formula, space group, system, theory, P-wave modulus (AMSET input) [GPa]
monoclinic scandium selenide (ScSe2), C2/m, -, strained cells' stresses (r2SCAN), 82
CdGe6Te7, R3m, -, strained cells' stresses (r2SCAN+rVV10), 65
tetragonal indium gallium telluride (InGaTe5), I-4, "temperature: 600, bands: hse06, carriers: electrons, doping: 19", strained cells' stresses (r2SCAN+rVV10), 47
La3Cu3Bi4, I-43d, "temperature: 300, bands: hse06, carriers: holes, doping: 19", strained cells' stresses (r2SCAN+rVV10), 134